Crystal  Space group  System  Method  Remark  Result
tetragonal magnesium fluoride  -  point defect P_F  r2SCAN  -  Bader charge of the P atom in charge state +4 2.43 e; Bader charge of the P atom in charge state +3 1.63 e; Bader charge of the P atom in charge state +2 0.84 e; Bader charge of the P atom in charge state +1 0.02 e; Bader charge of the P atom in charge state 0 -0.74 e; Bader charge of the P atom in charge state -1 -1.45 e
Al₇BN₈  Cm, No. 8  point defect P_Al, an ordered alloy, on the 4b site with 4 N neighbours at a mean 1.88 Å  r2SCAN  this charge state isn't settled  Bader charge of the P atom in charge state +2 3.55 e; Bader charge of the P atom in charge state 0 2.00 e; Bader charge of the P atom in charge state -2 0.50 e